- tetragonal HgIn2GeN4 (space group No. 121): r2SCAN+rVV10 density ρ 8.06 g/cc, E_hull (compound itself excluded from the hull) 166 meV/atom, E_coh 3.64 eV atom⁻¹
- monoclinic GdAs31Te16Se32 (space group No. 8): r2SCAN+rVV10 density ρ 5.56 g/cc, E_hull (compound itself excluded from the hull) 10 meV/atom, E_coh 2.97 eV atom⁻¹
- trigonal Sc3Mg2B4F (space group No. 156), without spin polarization: r²SCAN density ρ 3.00 g/cc, E_coh 5.18 eV atom⁻¹, DOS at E_F 0.406 per eV per atom
- orthorhombic La4PtGa3 (space group No. 25): r2SCAN+rVV10 density ρ 7.45 g/cc, E_hull (compound itself excluded from the hull) 39 meV/atom, E_coh 4.80 eV atom⁻¹, DOS at E_F 0.85 per eV per atom
- Ba3HgTe2Se2 (space group C2/m): r2SCAN+rVV10 density ρ 5.72 g/cc, E_coh 3.92 eV atom⁻¹
- hexagonal Fe7Al2Si4 (space group No. 191): r²SCAN density ρ 5.73 g/cc, E_hull (compound itself excluded from the hull) 113 meV/atom, E_coh 4.67 eV atom⁻¹, DOS at E_F 0.44 per eV per atom
- rhombohedral NaHoGe2Te4 (space group No. 160): r2SCAN+rVV10 density ρ 6.03 g/cc
- tetragonal Zn15SnGe8Si8As32 (space group No. 81): r2SCANh density ρ 5.01 g/cc, E_hull (compound itself excluded from the hull) 38 meV/atom
- ScMnCu4 (space group F-43m): LDA density ρ 7.64 g/cc, DOS at E_F 0.85 per eV per atom
- ScHfSi (space group P4/nmm): r²SCAN density ρ 6.92 g/cc, E_hull (compound itself excluded from the hull) 122 meV/atom, E_coh 5.65 eV atom⁻¹, DOS at E_F 0.60 per eV per atom
- hexagonal Fe3GaTe2 (iron gallium telluride) (space group No. 194): r²SCAN density ρ 6.63 g/cc, E_hull (compound itself excluded from the hull) 90 meV/atom, E_coh 3.67 eV atom⁻¹, DOS at E_F 0.61 per eV per atom
- malayaite (CaSnSiO5): r2SCAN+rVV10 density ρ 4.57 g/cc, E_hull (compound itself excluded from the hull) -7 meV/atom, E_coh 5.91 eV atom⁻¹ [measured: density = 4.3 g/cm³ (malayaite)]